Computed values

With derived from AFQMC on cohesion (with the RPA's size correction), we obtain for LiCaSb [F-43m] a correlation part of the cohesive energy of 1.20 eV/atom.
With r2SCAN+rVV10, we obtain for Dy5Pb3N [P6_3/mcm] a formation energy per atom of -1.05 eV/atom.
Calculations on ordered Mg0.25Zn0.75Te [I-42m] with r2SCAN+rVV10 yield a cell volume per atom of 29.5 Å^3/atom.
Calculations on BaSr2AlO4F [I4/mcm] with DFT-r2SCAN yield a mass density of 5.26 g/cc, an energy relative to competing phases of -11 meV atom⁻¹ and a cohesive energy of 5.75 eV/atom.
With r2SCAN+U, we obtain for Ce2AlVO6 [P2_1/c] an incompressibility of 185 GPa.
With DFT-r2SCAN, we obtain for BaMgO2 [P3_121] a shear modulus of elasticity of 43 GPa and an E-modulus of 110 GPa.
Calculations on the (01-11) surface of Y2O2Se [P-3m1] with DFT-r2SCAN yield a surface energy γ of 0.70 J/m2.
With DFT-HSE06, we obtain for GaSbO4·H2O [P-1] a calculated E_gap of 3.48 eV.